DFT results

compound & symmetry & functional & result \\
\hline
Zr$_{4}$TaB$_{2}$ & Pm & r²SCAN & formation energy -0.38 eV per atom \\
Sr2MnTc3O9 & Pnma & r²SCAN+U & magnetic moment 0.00 μB per atom \\
Hf2TaC & P-3m1 & r²SCAN & density 13.62 g/cm³; energy above competing phases 56 meV/atom; cohesive energy 7.60 eV/atom; states at Fermi level 0.43 per eV per atom \\
ZrTaV$_{2}$Se$_{6}$ & C2/m & r²SCAN+rVV10 & largest atomic moment 1.90 μB; magnetisation 0.00 T; size of the spin polarisation at Fermi level 0.00 %; lead of parallel spins over the best other order -40 meV per magnetic atom \\